| Crystal | Space group | System | Theory | Result |
|---|---|---|---|---|
| Ti2VSi2 | P4/mbm | - | mBEEF | calculated bandgap energy 0.0 eV |
| CoNi2 | - | (0001) thin film, approx. thickness: 12 Å, orientation: {111} (parent cubic basis), substitution: Cu for outermost Ni | MVS | WF 5.0 eV |